Q: What does r2SCAN+U+rVV10 give for Cr₂BrCl₃ [Pm, no. 6]?
A: The calculated direct band gap is 1.57 eV.

Task: estimate the HSE06 hybrid DFT result for SrPdTe [I4₁md, no. 109].
Answer: calculated direct band gap 0.94 eV, calculated band gap with SOC 0.55 eV and calculated lowest direct energy gap with spin–orbit effects 0.91 eV

Task: estimate the HSE06 hybrid DFT result for (NH₄)₂Ni(SO₄)₂·6H₂O [P2₁/c, no. 14].
Answer: calculated direct band gap 6.67 eV

Task: estimate the HSE06 hybrid DFT result for Cs2MnF4 [I4/mmm].
Answer: calculated direct band gap 5.27 eV